Calculated properties

Ge(100) with a ZnAl2Se4(100) overlayer
functional: r²SCAN+rVV10
work of separation: 0.97 J m⁻²
shortest nearest-neighbor distance across the interface: 2.39 angstrom
dipole-induced potential shift at the interface: 1.10 eV

Cmcm NiB(111) on I4/mcm Mo5Si3(100)
functional: r²SCAN+rVV10
work of separation: 4.14 J m⁻²
shortest nearest-neighbor distance across the interface: 2.15 angstrom
Φ(NiB) − Φ(Mo5Si3): 1.08 eV

F-43m BAs(110) on Pa-3 PtP2(110)
functional: r²SCAN+rVV10
work of separation: 2.17 J m⁻²
shortest nearest-neighbor distance across the interface: 1.96 angstrom
dipole-induced potential shift at the interface: 0.06 eV

film of Ca3GeO(110) on WSe2(0001)
functional: r²SCAN+rVV10 with HSE06 band edges
valence band discontinuity ΔE_v (positive if higher in Ca3GeO): 1.29 eV
conduction band discontinuity ΔE_c (positive if higher in Ca3GeO): 0.48 eV

ScPd3/4H-SiC(0001) Schottky contact
functional: r2SCAN
specific interfacial energy: 1.38 J m⁻²

P63/mmc Hf(0001) on P-3m1 CaMg2Bi2(0001)
functional: r²SCAN+rVV10 with HSE06 band edges
remark: this method failed a lab check: a barrier's change between two metals on one substrate
electron barrier height: 0.42 eV

Y3TaO7(110) with a V2AlC(0001) overlayer
functional: r²SCAN+rVV10
shortest nearest-neighbor distance across the interface: 1.97 angstrom
dipole-induced potential shift at the interface: 2.39 eV

NiSi2(110)/Si(110) interface with Sn substituted for Si, areal density 0.8 × 10¹⁴ cm⁻²
functional: r2SCAN
remark: an idealized interface; this method failed its lab check
solute segregation energy ΔE_seg referenced to a bulk-like site in Si: -0.18 eV
bulk-to-interface segregation energy ΔE_seg (NiSi2 bulk reference): -0.78 eV
change in n-type Schottky barrier height (doped − undoped): -0.03 eV

Ti(10-11) contact to single-layer TiS3
functional: r²SCAN+rVV10 with HSE06 band edges
remark: the sheet didn't stay whole; this method failed a lab check: a barrier's change between two contacts, against spectra
electron barrier height: 0.022 eV
hole barrier height: 1.094 eV

Bi2Se3(0001) with a Sb2Te(0001) overlayer
functional: r²SCAN+rVV10
shortest nearest-neighbor distance across the interface: 3.58 angstrom
dipole-induced potential shift at the interface: -0.70 eV

Ag on GaN(000-1)
functional: r2SCAN
specific interfacial energy: 1.68 J m⁻²

Pb(100) contact to single-layer BiOCl
functional: r²SCAN+rVV10 with HSE06 band edges
remark: this method failed a lab check: a barrier's change between two contacts, against spectra
hole barrier height: 3.833 eV

I4/mcm CoSn2(101) on I4/mcm Ta2Ni(101)
functional: r²SCAN+rVV10
work of separation: 3.66 J m⁻²
shortest nearest-neighbor distance across the interface: 2.42 angstrom
Φ(CoSn2) − Φ(Ta2Ni): -0.10 eV

Ni2Ge/BeTe(110) Schottky contact
functional: r²SCAN with HSE06 band edges
remark: this method failed a lab check: a barrier's change between two contacts on one III–V crystal; this method failed a lab check: a barrier's change between two nitrides or other such compounds on Si or Ge
electron barrier height: 1.84 eV
hole barrier height: 0.57 eV

Sr0.5Pb0.5Ti0.5Ge0.5O3/KxNa1−xTaO3 (x = 0.5) on SrTiO3(001)
functional: a dielectric-dependent hybrid + spin-orbit coupling
valence band discontinuity ΔE_v (positive if higher in Sr0.5Pb0.5Ti0.5Ge0.5O3): 1.151 eV
calculated band gap E_g of Sr0.5Pb0.5Ti0.5Ge0.5O3: 3.562 eV
calculated band gap E_g of K0.5Na0.5TaO3: 4.009 eV

HoMg(100) contact to hexagonal MoS2(0001)
functional: r²SCAN+rVV10 with HSE06 band edges
remark: this method failed a lab check: a barrier's change between two metals on one substrate; 4f levels left out
electron barrier height: 0.53 eV
hole barrier height: 0.92 eV

As_Si at the abrupt SiO2/Si(111) interface, areal density 0.65 × 10¹⁴ cm⁻²
functional: r2SCAN
remark: includes band bending; an idealized interface; this method failed its lab check
upward shift of the SiO2 band edges relative to silicon caused by the dopant: -0.53 eV

Fd-3m Ge(100) on P4mm BaTiO3(100)
functional: r²SCAN+rVV10 with HSE06 band edges
valence band discontinuity ΔE_v (positive if higher in Ge): 3.16 eV
conduction band discontinuity ΔE_c (positive if higher in Ge): 0.54 eV
experiment: the interface of Ge with BaTiO3: conduction band offset 0.1 eV (in size, approximate; epitaxial a-axis film on Ge with half-monolayer Sr template)

V2GaC(0001) contact to Sm2O2Se(01-11)
functional: r²SCAN+rVV10 with HSE06 band edges
remark: this method failed a lab check: a barrier's change between two metals on one substrate; 4f levels left out
electron barrier height: 0.48 eV
hole barrier height: 2.49 eV

AlSb(110) with a NiSb(10-10) overlayer
functional: r²SCAN+rVV10
shortest nearest-neighbor distance across the interface: 2.53 angstrom
dipole-induced potential shift at the interface: 0.25 eV

a-Hf0.9Mg0.1O1.9/Ge interface
functional: r²SCAN with hybrid band edges
remark: a learned potential made the glass; this method failed its lab check
conduction band discontinuity (barrier for electrons): 2.635 eV
valence band discontinuity (barrier for holes): 2.74 eV

film of BeTe(100) on ZnSiAs2(100), lattice match 4
functional: r²SCAN+rVV10 with HSE06 band edges
remark: not checked against measurements
valence band discontinuity ΔE_v (positive if higher in BeTe): 0.18 eV
conduction band discontinuity ΔE_c (positive if higher in BeTe): 0.87 eV

KPrS2(10-14) with a PrPt2(100) overlayer
functional: r²SCAN+rVV10
remark: this method failed a lab check: work of separation
work of separation: 1.04 J m⁻²

substitutional S on the P site at the Au(001)/InP(001) interface, areal density 1.43 × 10¹⁴ cm⁻²
functional: HSE06
remark: a lone dopant may differ; an idealized interface; the same calculation in r2SCAN failed its lab check on Si and Ge
Schottky barrier height for electrons, φ_Bn: 0.13 eV
hole Schottky barrier height: 1.22 eV